1. NpTi2O6 in C2/m: r2SCAN+U Np-projected spin moment magnitude from a calculation with spin-orbit coupling 2.50 Bohr magnetons, total m_s (with SOC) 2.88 μB per formula unit
2. Rb3NpV2Se6 in C2/m: r2SCAN+rVV10 Np-projected spin moment magnitude from a calculation with spin-orbit coupling 3.07 Bohr magnetons, V-projected spin moment magnitude from a calculation with spin-orbit coupling 2.19 Bohr magnetons, total m_s (with SOC) 7.88 μB per formula unit
3. Y2HfFe9 in R-3m: r2SCAN meta-GGA Y-projected spin moment magnitude from a calculation with spin-orbit coupling 0.49 Bohr magnetons, Hf-projected spin moment magnitude from a calculation with spin-orbit coupling 0.65 Bohr magnetons, total m_s (with SOC) 18.90 μB per formula unit
4. ScVSbO6 in C2/c: r2SCAN+U V-projected spin moment magnitude from a calculation with spin-orbit coupling 0.80 Bohr magnetons, total m_s (with SOC) 1.00 μB per formula unit
5. FeCo2SnN in P4/mmm: r2SCAN meta-GGA Fe-projected spin moment magnitude from a calculation with spin-orbit coupling 2.34 Bohr magnetons, Co-projected spin moment magnitude from a calculation with spin-orbit coupling 0.67 Bohr magnetons, total m_s (with SOC) 1.07 μB per formula unit
6. CeY2PuP4 in P2/m: r2SCAN meta-GGA Ce-projected spin moment magnitude from a calculation with spin-orbit coupling 0.77 Bohr magnetons, Pu-projected spin moment magnitude from a calculation with spin-orbit coupling 4.47 Bohr magnetons, total m_s (with SOC) 4.78 μB per formula unit
7. PuP2S6 in P42/m: r2SCAN+rVV10 Pu-projected spin moment magnitude from a calculation with spin-orbit coupling 3.89 Bohr magnetons
8. FrGd2F7 in Cmmm: r2SCAN meta-GGA Gd-projected spin moment magnitude from a calculation with spin-orbit coupling 6.82 Bohr magnetons
9. Ba2UBe2P4 in C2/m: r2SCAN meta-GGA U-projected spin moment magnitude from a calculation with spin-orbit coupling 1.71 Bohr magnetons, total m_s (with SOC) 1.84 μB per formula unit
10. Eu4AmO(BO3)3 in Cm: r2SCAN meta-GGA Eu-projected spin moment magnitude from a calculation with spin-orbit coupling 6.57 Bohr magnetons, Am-projected spin moment magnitude from a calculation with spin-orbit coupling 5.63 Bohr magnetons, total m_s (with SOC) 33.75 μB per formula unit
11. Ac2CuMnO6 in C2/m: r2SCAN+U Cu-projected spin moment magnitude from a calculation with spin-orbit coupling 0.71 Bohr magnetons, Mn-projected spin moment magnitude from a calculation with spin-orbit coupling 2.83 Bohr magnetons
12. Zr6MnSn2 in P-62m: r2SCAN meta-GGA Mn-projected spin moment magnitude from a calculation with spin-orbit coupling 2.92 Bohr magnetons, total m_s (with SOC) 2.71 μB per formula unit
13. TiMnCoSn in F-43m: r2SCAN meta-GGA Ti-projected spin moment magnitude from a calculation with spin-orbit coupling 0.81 Bohr magnetons, Mn-projected spin moment magnitude from a calculation with spin-orbit coupling 3.41 Bohr magnetons, Co-projected spin moment magnitude from a calculation with spin-orbit coupling 1.63 Bohr magnetons, total m_s (with SOC) 3.97 μB per formula unit
14. Tl2SrPaBr8 in P2/m: r2SCAN+rVV10 Pa-projected spin moment magnitude from a calculation with spin-orbit coupling 0.89 Bohr magnetons, total m_s (with SOC) 0.93 μB per formula unit
15. Ba2GdUO6 in Fm-3m: r2SCAN+U Gd-projected spin moment magnitude from a calculation with spin-orbit coupling 6.79 Bohr magnetons, U-projected spin moment magnitude from a calculation with spin-orbit coupling 0.83 Bohr magnetons, total m_s (with SOC) 7.92 μB per formula unit
16. Tl4Ce3YS8 in R-3m: r2SCAN+rVV10 Ce-projected spin moment magnitude from a calculation with spin-orbit coupling 0.98 Bohr magnetons, total m_s (with SOC) 2.97 μB per formula unit
17. K4AmO4 in C2/m: r2SCAN meta-GGA Am-projected spin moment magnitude from a calculation with spin-orbit coupling 4.43 Bohr magnetons, total m_s (with SOC) 4.84 μB per formula unit
18. Ta7Mn6 in R-3m: r2SCAN meta-GGA Mn-projected spin moment magnitude from a calculation with spin-orbit coupling 2.54 Bohr magnetons
19. Cu3AmTe3 in R-3: r2SCAN meta-GGA Am-projected spin moment magnitude from a calculation with spin-orbit coupling 6.16 Bohr magnetons, total m_s (with SOC) 6.03 μB per formula unit
20. ScTiPt2 in Pmma: r2SCAN meta-GGA Ti-projected spin moment magnitude from a calculation with spin-orbit coupling 0.31 Bohr magnetons
21. Li2Cu2TeO6 in C2/m: r2SCAN meta-GGA Cu-projected spin moment magnitude from a calculation with spin-orbit coupling 0.65 Bohr magnetons
22. SrZnCmRuO6 in Pc: r2SCAN meta-GGA abs(m_s) on Cm (SOC) 6.19 Bohr magnetons, Ru-projected spin moment magnitude from a calculation with spin-orbit coupling 1.53 Bohr magnetons
23. TlUTiTe5 in Pmma: r2SCAN+rVV10 U-projected spin moment magnitude from a calculation with spin-orbit coupling 2.03 Bohr magnetons, Ti-projected spin moment magnitude from a calculation with spin-orbit coupling 0.30 Bohr magnetons
24. Rb2KPbCl6 in P21/c: r2SCAN+rVV10 Pb-projected spin moment magnitude from a calculation with spin-orbit coupling 0.20 Bohr magnetons